DFT results

Compound	Space group	Method	Average DOS within approximately ±0.4 eV of the Fermi level [states/eV per atom]
FeB-type hafnium monosilicide	Pnma	rSCAN	0.261